DFT results

Q: What does MACE-MPA-0 (machine-learned potential) give for BaGe2PtSn (I4mm, no. 107)?
A: The formation energy is -0.63 eV/atom.

Task: estimate the r²SCAN+rVV10 result for Zn2ZrO4 (Imma).
Answer: computed smallest direct gap 3.151 eV

Task: estimate the DFT-r2SCAN result for Mg3Cu2In (P4/mmm) (-1.5% biaxial strain in the (001) plane) (remark: doubtful: the k-mesh, or the interpolation on it, may be too coarse).
Answer: energy relative to the unstrained cell 3.321 meV/atom and mean in-plane stress, positive in tension -2.080 GPa

Task: estimate the HISS result for Nb5V (Cmmm, no. 65) (at 7.5 GPa) (remark: doubtful: it relaxed to a cell whose proportions differ from the given one's by over 8%).
Answer: volume 16.5 Å³/atom